{"formula": "LaNiSi₂", "sg": "Cmcm", "xc": "DFT (r2SCAN)", "volume [Å³/atom]": 18}